Computed values

Formula, Space group, Case, Method, Remark, Result, measured
Hg6Se4TeS, Cm, -, PET-OMAD-S+D3(BJ) (machine-learned potential), -, formation energy from the elements -0.12 eV atom⁻¹, -
rhombohedral CoPtF6, R-3, -, PBEsol, -, maximum atom-resolved spin moment 2.587 Bohr magnetons, -
trigonal Sn2PtS3Se3, P3m1, uniaxial strain ε = +2.4% along [0001], PET-OMat-S+D3(BJ) (machine-learned potential), -, lowest optical-branch frequency at the BZ center (negative for an imaginary mode) 19.54 1/cm, -
tetragonal NbNi2Cu, I4/mmm, -, PBEsol, -, elastic tensor component C13 185.2 GPa; elastic tensor component C33 288.4 GPa; elastic tensor component C44 106.9 GPa; directionally averaged bare plasma frequency 2.932 eV; basal-plane Drude plasma energy ħω_p 3.167 eV; c-axis Drude plasma frequency 2.395 eV, -
Nb2VRh, P4/mmm, -, optPBE-vdW, -, formation energy from the elements -0.25 eV atom⁻¹, -
orthorhombic SrZrF6, Cmme, fixed BaZrF6 cell, HSE06, -, calculated direct band gap 8.501 eV, -
rhombohedral La4Mg3Ga, R-3m, at p = 2 GPa, HSE06, -, cell volume per atom 28.7 Å³/atom, -
rhombohedral Pb3CdSnS5, R3m, uniaxial strain ε = -1% along [0001], r2SCAN, -, lowest optical-branch frequency at the BZ center (negative for an imaginary mode) 25.11 1/cm, -
L12 Ni3Mn, Pm-3m, -, r2SCAN, -, magnetic moment 1.39 μB/atom, "saturation moment per atom = 1.015 μB (ordered, annealed 3 weeks at 470 C, extrapolated to infinite field and 0 K, specific magnetization)"
hexagonal SnCdSeTe, P63mc, -, r2SCAN+rVV10, -, ρ 5.507 g cm⁻³; average nearest-neighbor distance 2.750 Å; unit-cell edge length a 4.250 Å; c 16.87 Å; average of the 3 shortest interatomic distances from the Cd site 2.580 Å, -
trigonal BaInSb, P3m1, -, rSCAN, -, calculated band gap 0.61 eV, -
tetragonal HfRh4Zn2Al, P4/mmm, -, PET-MAD-S 1.6 (machine-learned potential), without LO-TO splitting, ω_max(Γ) 303 1/cm, -
BaCa4Cd, P4/mmm, "+3% biaxial strain in the (001) plane, other dimensions held", HSE06, without LO-TO splitting, ω_max(Γ) 157 1/cm, -
orthorhombic MnO2, Pnnm, -, HSE12s, -, magnetic moment 0.00 μB/atom, -
triclinic H2InI5, P1, -, HSE06+D3(BJ), -, calculated band gap 3.29 eV, -
cubic Ag7Pt, Fm-3m, fixed Rh7Pt cell, r2SCAN, -, average nearest-neighbor distance 2.700 Å; average of the 12 shortest interatomic distances from the Ag site 2.700 Å, -